DFT results

According to HSE, a neutral v<sub>O</sub> center (site 3 of 3) in Ba2 O7 Ta2 (#12) (supercell of 33 atoms) has a mean outward shift of the defect site's first shell of neighbours of 0.375 Å and a largest shift of a host atom of 0.639 Å.